{"compound": "Cu2Ac2O5", "space_group": "C2/m, no. 12", "method": "r2SCAN+U", "average Bader volume of Cu [Å3]": 12.8, "average Bader volume of Ac [Å3]": 21.2, "average Bader volume of O [Å3]": 14.0}
{"compound": "Sn8PdCa4", "space_group": "Pmm2, no. 25", "method": "r²SCAN", "lightness (L*)": 83, "a*": 2, "b* value": 9, "C*ab": 9}